First-principles data

Crystal	Space group	System	Method	Remark	Result	experimental value
(101) B2C2Sm surface	No. 127	slab thickness = 6.1 Å	DFT (PBEsol)	-	WF 3.14 eV	-
Cs2TaCl6	P-3m1	-	DFT (r2SCAN)	-	computed band gap 0.00 eV	-
Si3Sn	No. 156	point defect Ge_Sn (site 2 of 2), 1/8 substitution	AM05	doubtful: it includes the strain energy of another functional's geometry	ΔE_sub -0.40 eV	-
HfNb5C4	C2/m	(100) surface, 19.9 Å film	DFT (r2SCAN)	-	mean distance to the closest neighbouring atom 2.178 Å; film thickness (nucleus to nucleus) 18.06 Å; shortest interatomic distance 2.100 Å	-
InN4ScY2	No. 12	neutral point defect V_Y (site 2 of 2), 32-atom simulation cell	DFT (r2SCAN)	-	average nearest-neighbor outward relaxation at the defect site 0.154 Å; maximum host-atom displacement Δr_max 0.210 Å	-
Fe2Ge2Yb	No. 139	-	HISS	-	electronic DOS in a window of about ±0.2 eV centered on the Fermi energy 0.453 states/eV per atom; spin polarization ratio near the Fermi energy -17.35 %	-
(001) LuO3V perovskite surface	-	slab thickness = 5.1 Å	DFT (PBEsol)	-	surface energy γ 1.58 J m-2	-
Ga2NP	No. 8	neutral point defect Li_i, 24-atom simulation cell	DFT (r2SCAN)	-	maximum host-atom displacement Δr_max 0.153 Å	-
Ge2La3Pt2	No. 71	-	DFT (r2SCAN)	-	cell volume per atom 25.5 Å^3/atom	-
Ba2O18Ru7	No. 2	-	MACE-MPA-0 (machine-learned potential)	-	ΔEf -1.45 eV atom⁻¹	-
AsGa2Sb	No. 1	point defect In_Ga (site 8 of 8), 1/16 substitution	DFT (PBEsol)	-	ΔE_sub 0.31 eV	-
Rh (rhodium)	No. 166	(0001) surface plane, slab thickness = 13.1 Å	r2SCAN+SOC	-	surface energy γ 2.14 J m-2	-
Ti3VTe8	R-3m	neutral Te-on-Ti antisite, 24-atom cell, from the pure elements	r2SCAN+D3(BJ)	-	E_f 3.60 eV	-
(0001) Ni3W surface	No. 194	slab thickness = 8.4 Å	TM	-	WF 5.22 eV	-
BaGe2 (barium digermanide)	No. 62	point defect Sn_Ge (site 3 of 3), 1/32 substitution	hybrid DFT (HSE06)	-	computed widest gap in the density of states around EF 0.954 eV; computed energy gap between occupied and unoccupied states 0.954 eV	undoped BaGe2 (orthorhombic, Pnma): band gap 1.0 eV
Ba3Cr2O8 (barium chromate(V))	No. 166	point defect La_Ba (6-fold site), 1/6 substitution	DFT (r2SCAN)	-	lattice parameter along the a axis 5.740 Å; lattice constant c 21.06 Å; average distance from the dopant site to its 6 nearest neighbors 2.559 Å; atomic volume change ΔΩ/Ω0 -1.790 %	-
(001) Bi2CSc2Ti2 surface	No. 139	slab thickness = 22.3 Å	DFT (r2SCAN)	-	surface energy γ 0.51 J m-2	-
(100) As2CaCo2 surface	No. 129	slab thickness = 8.1 Å	PBEsol+DMFT	-	largest long-lived d-shell local moment in the paramagnetic state 0.484 μB; largest unscreened (instantaneous) d-shell local moment 1.465 μB; mass enhancement factor 1.544	-
Fe4Co5	I4/mmm	-	EAM (force field)	-	cell volume per atom 11.3 Å^3/atom	-
Pt3S5Se	No. 8	-	HSE06+D3	-	cell volume per atom 19.0 Å^3/atom	-
Al3BP3As	Pmm2	Sb substituting for As, 1 in 4	DFT (PBEsol)	-	ΔE_sub 1.26 eV	-
HfTi5N5	C2/m	Nb substituting for Hf, 1 in 4	vdW-DF-C09	-	electronic DOS in a window of about ±0.4 eV centered on the Fermi energy 0.475 states/eV per atom	-
Co4CuTi	No. 216	-	DFT (PBEsol)	-	net spin moment 0.65 μB per atom	-
MgZnBi	-	sheet	DFT (PBEsol)	doubtful	WF 3.93 eV	-